DFT results

Task: estimate the DFT (PBE) result for GeSiCSn (R3m) (-3% biaxial strain in the (0001) plane, other dimensions held).
Answer: calculated band gap 0.00 eV

In experiments on unstrained HfSe2 (CdI2 type, P-3m1), the band gap is 1.13 eV (indirect, optical absorption).
Q: What does HSE06@PBE give for 1T-HfSe₂ (+3% biaxial strain in the (0001) plane)?
A: The calculated band gap is 1.15 eV.